DFT results

With HISS, we obtain for a substitutional Al impurity at the Ti site (Al_Ti) in rutile TiO2 (total spin moment of 2 μB in the +1 charge state and 1 μB in the 0 charge state) (remark: depends on the cell's size) a generalized coordinate change ΔQ, charge states +1/0 of 3.10 amu^½ Å and a ΔR_max between charge states +1 and 0 of 0.25 Å.